DFT results

Crystal	Case	Method	Remark	Hf 4f7/2 BE (vs. E_vac of the adsorbate-free surface, one-point calibration to experiment) [eV]
clean (001)-oriented monoclinic HfO2 surface	surface Hf atom (bonded to 6 O; 0.8 Å below the adsorbate-free surface's top heavy atom) beside intact adsorbed SiMe2(NMe2)2, coverage 0.95 per nm²	r2SCAN ΔSCF on r2SCAN+rVV10 geometries	its lab check passed, but had no case like this; the surface is metastable, as it has a lower form; its calibration, in a metal, may not carry over; a bond of the surface opens; less sure for a transition metal in a compound	21.84